Calculated properties

Task: estimate the RPBE + Boltzmann transport with electron-phonon scattering result for LuCd2 (P6/mmm) (remark: the same calculation in r2SCAN missed its lab check on Hall coefficients for a constant mean free path; the lattice has imaginary phonons at 295 K in one or more functionals; the phonons aren't converged).
Answer: ordinary RH (B ∥ a, B → 0, 295 K) -1.29 ×10⁻¹⁰ m³/C, RH (ordinary, B → 0, B ∥ c, T = 295 K, negative if electron-like) 2.44 ×10⁻¹⁰ m³/C and ordinary Hall coefficient R0 in the weak-field limit at 295 K, averaged over directions (negative for electron-like carriers) -0.049 ×10⁻¹⁰ m³/C

Task: estimate the rev-vdW-DF2 on r2SCAN+rVV10 geometries result for one O2 molecule on free-standing monolayer h-BN with a four-atom hole (one N and its three neighbours) whose 6 rim atoms are replaced by O (remark: r2SCAN+rVV10 missed its lab check on the few such cases measured).
Answer: Ead at the equilibrium physisorption distance (negative means bound) -0.116 eV

Task: estimate the transition-state theory on PBEsol with r2SCAN+rVV10's prefactor result for Mo/Cu(100) (single Mo adatom, 0.25 ML S) (remark: not checked against measurements; the adatom is metastable, as it's lower once it enters or rearranges the surface; functionals disagree on its spin; the added element's arrangement is assumed).
Answer: per-path rate constant for hopping in the lowest-barrier direction at 25 °C 0.0070 s⁻¹, per-path rate constant for hopping in the lowest-barrier direction at 100 °C 6.0 s⁻¹, per-path rate constant for hopping in the lowest-barrier direction at 250 °C 13000 s⁻¹ and per-path rate constant for hopping in the lowest-barrier direction at 400 °C 930000 s⁻¹

Task: estimate the transition-state theory on ωB97M-V//r2SCAN+rVV10 result for the reaction O-H* + MoOF4 → O-MoOF3* + HF on SiOCH model surface of methylated a-SiO₂ (2.8 Si-CH₃/nm², 1.4 OH/nm²) (lateral cell area 1.45 nm², under 10 Pa of gas) (remark: r2SCAN+rVV10 missed its lab check on sticking probabilities; one patch of a glass that a learned potential made; the slab may have a lower form).
Answer: log10 of the net rate per site in s⁻¹ at 150 °C, ignoring competing reactions -1.0, log10 of the net rate per site in s⁻¹ at 250 °C, ignoring competing reactions -1.0, log10 of the net rate per site in s⁻¹ at 350 °C, ignoring competing reactions -0.9 and log10 of the net rate per site in s⁻¹ at 450 °C, ignoring competing reactions -0.8

Task: estimate the ωB97X-D3(BJ) result for gaseous SiCl3(OH) (name: trichloro(hydroxy)silane).
Answer: ZPE 0.542 eV, harmonic wavenumber of the lowest-frequency vibration 126 1/cm and highest vibrational frequency in the harmonic approximation 3916 1/cm

Q: What does DFT-r2SCAN give for cleavage along a (100) plane decorated with H interstitials in Mo (Im3̄m, cubic) (H areal density 20.14 nm⁻², i.e. 2 per 2D primitive cell, uncharged cell, interlayer spacing 1.58 Å at the cut) (remark: r2SCAN probably overstates the clean faces' magnetism)?
A: The tensile stress across the cleavage plane when rigidly opened by 0.25 Å is 19.4 GPa, the tensile stress across the cleavage plane when rigidly opened by 0.45 Å is 27.4 GPa, the tensile stress across the cleavage plane when rigidly opened by 0.65 Å is 29.6 GPa, the tensile stress across the cleavage plane when rigidly opened by 0.9 Å is 27.0 GPa, the tensile stress across the cleavage plane when rigidly opened by 1.4 Å is 16.2 GPa and the tensile stress across the cleavage plane when rigidly opened by 2.2 Å is 3.70 GPa.

Task: estimate the DFT-r2SCAN result for the 108 O atoms in amorphous In-Ga oxide (In:Ga = 1:1) (defect-free, quenched sample 3) (remark: not checked against measurements; a learned potential made the glass).
Answer: mean initial-state 1s binding energy of the 5 O atoms bound to 3 Ga minus that of all O atoms -0.07 eV, average initial-state O 1s binding energy shift of the 28 atoms bonded to 2 In and 1 Ga, relative to the average over all O atoms -0.23 eV, average initial-state O 1s binding energy shift of the 5 atoms bonded to 2 In and 2 Ga, relative to the average over all O atoms 0.15 eV, average initial-state O 1s binding energy shift of the 17 atoms bonded to 3 In and 1 Ga, relative to the average over all O atoms 0.27 eV, mean initial-state 1s binding energy of the 8 O atoms bound to 4 In minus that of all O atoms -0.02 eV and average initial-state O 1s binding energy shift of the 38 atoms bonded to 1 In and 2 Ga, relative to the average over all O atoms 0.04 eV

Q: What does r2SCAN on r2SCAN+rVV10 geometries give for aminated m-HfO₂(001) (3.8 μ-NH₂ nm⁻², 3.8 μ-OH nm⁻²) (remark: the surface is metastable, as it has a lower form)?
A: The out-of-plane ε∞ in the middle of a thin slab is 4.3.

Task: estimate the r2SCAN+rVV10 result for BaZrO₃ perovskite ((001) film at +1% biaxial strain, space group Fmmm, pseudocubic axes a ≤ b) (remark: this method missed its lab check; its symmetry isn't settled; r2SCAN+rVV10 missed a lab check of how strain shifts anatase's soft mode).
Answer: soft-mode wavenumber along a 105 1/cm, polar soft-mode frequency ωSM along b 102 1/cm, soft-mode frequency (E ∥ c) 110 1/cm, fractional soft-mode contribution to ε_ion along a 0.59, relative contribution of the soft mode to the lattice dielectric constant along b 0.61 and Δε_soft/ε_ion along c 0.48

Task: estimate the PBE0-D3(BJ)/SMD//B3LYP-D4 result for aqueous Si-N bond rupture in the Si(OSiH₃)(NH₂)₂-NHSiH₃ cluster model of Si oxynitride with HF₂⁻ as the etching species (3 additional explicit water molecules, 1 M etchant, associative mechanism) (remark: this method missed its lab check).
Answer: Gibbs energy ΔG of the post-reactive complex relative to the reactants at infinite separation (25 °C) -40.4 kJ mol⁻¹

Task: estimate the PBE0-D3(BJ) result for the gas-phase reaction Sn(OiPr)4 → Sn(OH)(OiPr)3 + propene.
Answer: imaginary frequency of the transition state (absolute value) 1700 1/cm, TS C-H bond distance (cleaving bond) 1.317 angstrom, TS O-C bond distance (cleaving bond) 2.019 angstrom and r‡(O···H), forming 1.326 angstrom

Task: estimate the transition-state theory on r2SCAN+rVV10 result for the reaction MoOF4 → MoOF3* + F* at a full inhibitor layer of acetic acid (bound by AcOH → C2H3O2* + ½ H2; 5.6 per nm²), less one molecule per cell, on bare TiN(100) slab (lateral cell area 1.78 nm², under 10 Pa of gas) (remark: not checked against measurements; with estimated vibrations).
Answer: Arrhenius activation energy at 400 °C, relative to the adsorbed state 0.60 eV, lg(A/s⁻¹) for the forward reaction of the adsorbed reactant, T = 400 °C 13.2, log k (base 10, k in s⁻¹) for the surface reaction from the adsorbed state at 400 °C 8.7, log10 of the backward rate constant (s⁻¹) at 400 °C 12.0 and log10 of forward reaction events per site per second at 400 °C, disregarding the reverse reaction 4.2

Task: estimate the r2SCAN on r2SCAN+rVV10 geometries result for a freestanding (111)-oriented Hf₀.₅Zr₀.₅O₂ thin film 2 cation layers thick, cut from the ferroelectric orthorhombic Pca2_1 phase (P along c, Hf and Zr ordered on alternate planes, F substituted for 4 O per 45 Å² on each face, 2 F per O removed) (remark: not checked against measurements).
Answer: parent bulk phase energy with the monoclinic (P21/c) bulk set to zero 54.6 meV per cation

Task: estimate the ωB97M-V//ωB97X-D3(BJ) result for the gas-phase dissociative electron attachment e⁻ + SiF2(NHMe) → SiF2 + NHMe⁻ (remark: not checked against measurements).
Answer: thermochemical threshold at 0 K 1.71 eV

Q: What does rev-vdW-DF2 give for the SiCl₃CH₃* fragmentation step giving CH₃* + SiCl₃* on a NiSi(111) slab with an Ni/Si mixed termination (remark: this method missed its lab check; only an estimate, as no saddle converged)?
A: The activation energy from the adsorbed reactant is 1.07 eV and the apparent activation energy relative to the gas-phase reactant is 0.62 eV.

Q: What does transition-state theory on ωB97M(2)//PBE0-D3(BJ) give for the gas-phase reaction WF4 + SiH4 → WHF3 + SiH3F (remark: not checked against measurements; the products need a change of spin; oxidative addition wasn't searched)?
A: The common logarithm of the pseudo-unimolecular rate constant in s⁻¹ at 200 °C with the co-reactant at 100 Pa is -3.9, the common logarithm of the pseudo-unimolecular rate constant in s⁻¹ at 300 °C with the co-reactant at 100 Pa is -2.7 and the common logarithm of the pseudo-unimolecular rate constant in s⁻¹ at 400 °C with the co-reactant at 100 Pa is -1.9.

Q: What does transition-state theory on r2SCAN+rVV10 give for HfI4 adsorbed on a full inhibitor layer of butylphosphonic acid (bound by BuPO3H2 → PC4H10O3* + ½ H2; 5.4 per nm²) on bare W(110) surface (1.48 nm² supercell) (remark: not checked against measurements; with estimated vibrations)?
A: The Arrhenius desorption activation energy of the intact molecule at 250 °C is 0.50 eV, the log₁₀ of the Arrhenius prefactor for desorption of the intact molecule, in s⁻¹, at 250 °C is 17.8, the log10[k_des,mol (s⁻¹)] at 150 °C is 11.8 and the log10[k_des,mol (s⁻¹)] at 250 °C is 13.0.

Task: estimate the ωB97X-D3(BJ) result for gaseous RhBr(CO)3⁻ (doublet, anion of: bromotricarbonylrhodium).
Answer: minimum Hirshfeld spin population on a single CO ligand 0.13 and highest integrated spin density on one carbonyl ligand (Hirshfeld partitioning) 0.20

Task: estimate the DFT-HSE06 result for Ta at an interstitial site (Taᵢ) in 2H-WSe₂ (remark: a lower state may be missing; a charge may not be stable; a further charge may be stable; this method missed its lab check).
Answer: lowest stable charge state -2 e

Task: estimate the scalar-relativistic PBE0 result for an isolated neutral H–Sn atom pair (lowest state identified, spin-unrestricted SCF) (remark: unlike r2SCAN's).
Answer: excess of α over β electrons at an interatomic distance of 0.8 Å 1

Q: What does PBEsol on HSE06 geometries give for a gallium–phosphorus divacancy (Vac(Ga)–Vac(P)) in zinc-blende GaP (charge +1, spin 1/2, about Cs symmetry, nucleus: Ga with 4 P at 2.35 to 2.38 Å, 2.35 Å from the atom with the most spin) (remark: the isotropic part lacks core polarization)?
A: The A_iso(⁶⁹Ga) is -30.4 MHz and the b(⁶⁹Ga) (axial hf term, A∥ = a + 2b) is -1.32 MHz.

Task: estimate the CCSD(T)//PBE0-D3(BJ) result for the gas-phase reaction Sb(NMe2) → Sb + NMe2 (remark: not checked against measurements; a ground state's spin is unsure).
Answer: bond-breaking enthalpy at 298 K 179.0 kJ mol⁻¹

Task: estimate the transition-state theory on optB88-vdW//r2SCAN+rVV10 result for SiCl4 adsorbed on clean germanium (100) surface with p(2×2) ordering of buckled dimers (lateral cell area 1.28 nm², under 10 Pa of gas) (remark: not checked against measurements).
Answer: lg θeq for molecular adsorption at 250 °C, with no reactions considered -7.4

Task: estimate the r2SCAN+rVV10//rev-vdW-DF2 result for adsorbed SiH₃CH₃ on the silicon-terminated (210) surface of HfSi (indexed with b < c < a) (remark: the same calculation in rev-vdW-DF2 missed its lab check).
Answer: adsorption energy (negative values indicate binding) -1.35 eV and formation energy referenced to gas-phase CH₄, SiH₄ and H₂ -1.09 eV